First-principles data

PET-MAD-S 1.6 (machine-learned potential) predicts that CsInSe (Cmcm, No. 63) has a formation enthalpy of -0.98 eV/atom.

HSE06+D3(BJ) predicts that ordered YOI₀.₇₅Br₀.₂₅ (Cm, No. 8) has a formation enthalpy of -3.16 eV/atom.

DFT-HSE06 gives WTiSi4 (P4/nmm) a formation enthalpy of -0.38 eV/atom.

PET-OMat-S (machine-learned potential) predicts that Hf₂GeN (P6₃/mmc, No. 194) has a formation enthalpy of -1.15 eV/atom.

DFT-HSE06 gives Ga₅N₂As₃ (Imm2, No. 44) a formation enthalpy of -0.24 eV/atom.

MACE-MPA-0 (machine-learned potential) predicts that PdNi₄Zn₅ (P4/mmm, No. 123) (remark: doubtful: it relaxed to a cell whose proportions differ from the given one's by over 8%) has a formation enthalpy of -0.30 eV/atom.

LDA+SOC gives ordered ReSSe₀.₅Te₀.₅ (P3m1, No. 156) (remark: doubtful: it includes the strain energy of another functional's geometry) a formation enthalpy of -0.13 eV/atom.

SCAN+rVV10 predicts that InGaS₂Te (Cc, No. 9) has a formation enthalpy of -0.58 eV/atom.

r2SCAN+rVV10+SOC gives LaSeCl (Pmmn, No. 59) a formation enthalpy of -2.51 eV/atom.

DFT-r2SCAN predicts that Au₂Al (P6₃/mmc, No. 194) (remark: doubtful: it relaxed to a cell whose proportions differ from the given one's by over 8%) has a formation enthalpy of -0.25 eV/atom. Measurements on Au2Al (γ) find a formation enthalpy of -104.7 kJ/mol.

MS-PBEl gives MoAg (P2₁/m, No. 11) (remark: doubtful: it includes the strain energy of another functional's geometry) a formation enthalpy of 0.41 eV/atom.

DFT-r2SCAN gives FrCsAgScCl₆ (F4̄3m, No. 216) a formation enthalpy of -2.10 eV/atom.